Simulation summary

We ran r²SCAN+rVV10 on the reaction Si4H10(g) → Si2H5* + Si2H5* (dissociative adsorption) at the two atoms of one dimer (bare Si and bare Si) on otherwise H-covered Si(001) with a (2×1) reconstruction (2.36 nm² surface cell) (remark: not checked against measurements) and found that its adsorption energy of the reactant before it reacts (negative values mean binding) is -0.74 eV and its reaction energy ΔE, separated reactants → product is -2.83 eV.
When the reaction GeH4(g) + H* → GeH3* + H2(g) (exchange with a surface group; the molecule's Ge atom gives one of its own H atoms to the leaving group, and takes the surface's) at a surface Si atom on Si(001)-(2×1):H with a single Ge atom directly beneath the reaction site (2.36 nm² surface cell) is calculated with rev-vdW-DF2//r²SCAN+rVV10 (remark: not checked against measurements), the adsorption energy of the reactant before it reacts (negative values mean binding) is -0.19 eV, the energy of reaction between isolated reactants and isolated products is -0.34 eV, the product-complex energy relative to the separated reactants (products adsorbed, not yet desorbed) is -0.37 eV and the desorption energy of the gaseous product is 0.02 eV.
When the reaction O-SiMe(OMe)2* + H2O → O-SiMe(OH)(OMe)* + MeOH (co-reactant's ligand exchange; following O-H* + SiMe(OMe)3 → O-SiMe(OMe)2* + MeOH; the grafted Si is bonded to one O of the surface) on amorphous SiO2 with 4.1 OH per nm² (1.45 nm² cell) is calculated with ωB97M-V//r²SCAN+rVV10 (remark: not checked against measurements; one patch of a glass that a learned potential made), the adsorption energy of the reactant before it reacts (negative values mean binding) is -0.47 eV, the energy of reaction between isolated reactants and isolated products is 0.23 eV, the reaction energy for the lowest-energy site found, between separated reactants and separated products is -0.03 eV, the product-complex energy relative to the separated reactants (products adsorbed, not yet desorbed) is -0.21 eV and the desorption energy of the gaseous product is 0.45 eV.
We ran rev-vdW-DF2//r²SCAN+rVV10 on the etch step CH2F2(g) → CH2F (on 1 Ge) + F (on 1 Ge) (CH2F2 breaking its C-F bond) on (100)-oriented germanium with a bare surface of tilted dimers in p(2×2) periodicity (1.28 nm² surface cell) (remark: not checked against measurements) and found that its ΔE_ads prior to reaction (< 0 when bound) is -0.26 eV and its ΔE (separated reactants → product) is -1.37 eV.
We ran r²SCAN+rVV10 on the ligand transfer O* + SiF4 → O-SiF3* + F*, which hands F to a top Hf atom (originally bonded to 5 O) on bare amorphous HfO2 (1.19 nm² cell) (remark: not checked against measurements; a ligand has nearly transferred in the adsorbed state; one patch of a glass that a learned potential made) and found that its ΔE_ads before reaction (negative if bound) is -2.43 eV.
When the reaction AlMe3 → AlMe2* + Me* (dissociative adsorption) on clean a-InGaZnO4 slab (1.16 nm² supercell) is calculated with rev-vdW-DF2//r²SCAN+rVV10 (remark: not checked against measurements; one patch of a glass that a learned potential made), the ΔE_ads of the pre-reaction complex (negative when bound) is -2.09 eV, the product energy relative to the isolated reactants is -2.95 eV and the reaction energy (from the separated reactants to the product, at the best site found) is -3.56 eV.
We ran rev-vdW-DF2//r²SCAN+rVV10 on the reaction WF6 → WF5* + F* (dissociative adsorption) on adsorbate-free W(110) (1.13 nm² surface cell) (remark: not checked against measurements) and found that its adsorption energy of the reactant before it reacts (negative values mean binding) is -1.66 eV, its reaction energy ΔE, separated reactants → product is -3.03 eV and its best-site reaction energy, separated reactants to product (best of the sites found) is -3.10 eV.
When the reaction Si2H6(g) → SiH3* + SiH3* (dissociative adsorption; SiH3 goes to the In atom and SiH3 to the P atom) at two top atoms that surface each other across a trough (bare In and bare P) on pristine (110) facet of InP (1.47 nm² supercell) is calculated with rev-vdW-DF2//r²SCAN+rVV10 (remark: not checked against measurements), the ΔE_ads of the pre-reaction complex (negative when bound) is -0.58 eV and the product energy relative to the isolated reactants is -0.58 eV.
We ran RPBE//r²SCAN+rVV10 on the etch step (*N)2(*NH)GeF + H2O(g) → (*N)2GeF(OH)···*NH2 (H2O adding across the Ge-N back bond (to *NH); Ge in place of the reacting Si atom) on NH2/NH-terminated β-Si3N4(0001) (6.0 NH2/nm², 6.0 NH/nm²) (1.50 nm² surface cell) (remark: not checked against measurements) and found that its ΔE_ads prior to reaction (< 0 when bound) is -0.19 eV and its ΔE (separated reactants → product) is 0.84 eV.
When the etch step HCl(g) → Cl (on 1 W) + H (on 1 O) (HCl splitting its H-Cl bond, starting over W and O) on bare monoclinic WO3(001) (1.08 nm² cell) is calculated with rev-vdW-DF2//r²SCAN+rVV10 (remark: not checked against measurements), the ΔE_ads before reaction (negative if bound) is -0.53 eV and the ΔE_rxn (separated reactants → product) is -0.53 eV.
We ran ωB97M-V//r²SCAN+rVV10 on the etch step *Zr + *OH + HF(g) → *Zr-F + H2O(g) (HF turning OH into H2O; once the site has reacted with 1 HF) on clean (001)-oriented slab of monoclinic ZrO2 (1.07 nm² surface cell) (remark: not checked against measurements; the surface is metastable, as it has a lower form) and found that its ΔE_ads before reaction (negative if bound) is -0.84 eV, its E_rxn, isolated reactants to isolated products is 0.79 eV, its minimum ΔE_rxn over the sites sampled (separated reactants → separated products) is -0.14 eV and its final-state energy before desorption, relative to the separated reactants is -1.02 eV.
When the reaction Al(CH3)3(g) → Al(CH3)2* + CH3* (dissociative adsorption; Al(CH3)2 goes to the C atom and CH3 to the Si atom) at two bonded surface atoms (bare Si and bare C) on 4H-SiC(11-20), otherwise H-terminated (1.07 nm² surface cell) is calculated with HSE06-D3(BJ)//r²SCAN+rVV10 (remark: not checked against measurements), the adsorption energy of the reactant before it reacts (negative values mean binding) is -1.08 eV and the reaction energy ΔE, separated reactants → product is -3.57 eV.